Computed values

Q: What does DFT-r2SCAN give for Hf2CuSi3 [Pmmn] (spin polarisation off)?
A: The volume is 16.1 Å³ per atom.

Q: What does DFT-r2SCAN give for ZnSi2O5 [Pc]?
A: The volume is 13.4 Å³ per atom.

Q: What does r2SCAN+U give for Li2CoCrO4 [R-3m]?
A: The volume is 8.3 Å³ per atom.

Task: estimate the r2SCAN+rVV10 result for PtWCl6 [P-1].
Answer: volume 24.2 Å³ per atom

Task: estimate the DFT-r2SCAN result for Co3RhIrPt [R3].
Answer: volume 12.9 Å³ per atom

Q: What does r2SCAN+U give for ZnCo4Fe6GeO16 [Cm]?
A: The volume is 10.7 Å³ per atom.

Q: What does DFT-r2SCAN give for Be2TeSe [I-42d]?
A: The volume is 19.8 Å³ per atom.

Task: estimate the DFT-r2SCAN result for LaGa3O6 [Pbcn].
Answer: volume 12.1 Å³ per atom

Task: estimate the DFT-r2SCAN result for Pt3Ge2 [Pnma].
Answer: volume 17.2 Å³ per atom

Q: What does DFT-r2SCAN give for Ca3LaGaSb4 [Immm]?
A: The volume is 32.0 Å³ per atom.

Q: What does DFT-r2SCAN give for Li2Y2Ge2Mo9O24 [R3m]?
A: The volume is 12.4 Å³ per atom.

Q: What does r2SCAN+rVV10 give for SbB2O2F5 [P1]?
A: The volume is 13.2 Å³ per atom.

Q: What does r2SCAN+U give for Cu2Au2TiO4 [R-3m]?
A: The volume is 13.0 Å³ per atom.

Task: estimate the r2SCAN+rVV10 result for Hf2Te5 [P-3m1].
Answer: volume 31.3 Å³ per atom

Q: What does DFT-r2SCAN give for InAl3N4 [Pna21]?
A: The volume is 11.5 Å³ per atom.

Task: estimate the r2SCAN+rVV10 result for Zn2Nb2Te5 [P1].
Answer: volume 26.6 Å³ per atom

Task: estimate the r2SCAN+rVV10 result for RhVS3 [P3m1].
Answer: volume 16.2 Å³ per atom

Task: estimate the DFT-r2SCAN result for MgSc2GaZrN5 [P3m1].
Answer: volume 11.9 Å³ per atom

Task: estimate the DFT-r2SCAN result for Ti3NbGe2 [Pmm2].
Answer: volume 16.3 Å³ per atom

Q: What does r2SCAN+rVV10 give for LaBi2ScO6 [P21]?
A: The volume is 14.8 Å³ per atom.

Q: What does DFT-r2SCAN give for YMnC2 [Cmcm]?
A: The volume is 12.1 Å³ per atom.

Task: estimate the r2SCAN+rVV10 result for Ta2Ni7Se [P4/nmm] (no spin).
Answer: volume 13.0 Å³ per atom

Task: estimate the r2SCAN+rVV10 result for Pt2InSb [P-6m2].
Answer: volume 20.1 Å³ per atom

Task: estimate the DFT-r2SCAN result for Sc8Ti10N21 [Cm].
Answer: volume 10.9 Å³ per atom

Q: What does DFT-r2SCAN give for CaIr3 [P3m1]?
A: The volume is 17.3 Å³ per atom.

Task: estimate the DFT-r2SCAN result for MgMnB4 [Pbam] (spin polarisation off).
Answer: volume 8.6 Å³ per atom

Task: estimate the DFT-r2SCAN result for IrMoO6 [P21/c].
Answer: volume 12.7 Å³ per atom

Q: What does r2SCAN+rVV10 give for Sr5P2O2 [Pbam]?
A: The volume is 24.3 Å³ per atom.

Q: What does r2SCAN+U give for Ni3TiO5 [Cm]?
A: The volume is 10.1 Å³ per atom.

Q: What does r2SCAN+rVV10 give for Mn2SiTe4 [I-4]?
A: The volume is 30.6 Å³ per atom.

Task: estimate the DFT-r2SCAN result for VMoC [Pmn21].
Answer: volume 11.6 Å³ per atom

Q: What does DFT-r2SCAN give for SrTiNb2N5 [P21/m]?
A: The volume is 13.2 Å³ per atom.